Within rev-vdW-DF2//r²SCAN+rVV10, the reaction MoO2(acac)2 → MoO2(acac)* + acac* (opening one of the surface's Si-Si bonds; MoO2(acac)2 = bis(acetylacetonato)dioxomolybdenum) on Si(100)-(2×1) with two H per dimer, one on each dimer atom (2.36 nm² of surface per supercell) (remark: r2SCAN+rVV10 missed its lab check on barriers; a higher saddle may lie on the way; an unconfirmed saddle) is found to have a ΔE‡ (from the adsorbed state) of 1.63 eV and a ΔE‡ relative to the separated reactants of 0.88 eV.
The reaction O-H* + Hf(MeCp)2Me(OMe) → O-Hf(MeCp)2Me* + MeOH (Hf(MeCp)2Me(OMe) = methoxo(methyl)bis(methylcyclopentadienyl)hafnium) on a-SiO2 in the dried state (surface concentration of free OH: 1.4/nm²) with Si sites that are strained and exposed (1.45 nm² of surface per supercell) was studied in r²SCAN+rVV10 (remark: this method missed its lab check on barriers; one patch of a glass that a learned potential made; the slab has a lower form), where its ΔE‡ (from the adsorbed state) equals 1.51 eV and its ΔE‡ relative to the separated reactants equals -0.65 eV.